## LaPdMnGe2 in I-4m2
DFT-LDA results
net moment: 0.73 μB/atom